Calculations on a surface O atom (bonded to 3 Hf; 3.9 Å below the adsorbate-free surface's top heavy atom) beside intact adsorbed Hf(NMe2)4 on a-HfO2 with OH coverage of 6.7 nm⁻² (coverage 0.84 per nm²) with r2SCAN+rVV10 (remark: one small patch, and a learned potential made the glass; at best metastable, as a reacted form is lower; a bond of the surface opens) yield a distance from O to its nearest bonded Hf neighbour of 1.99 Å and a longest O-Hf bond distance of 2.17 Å.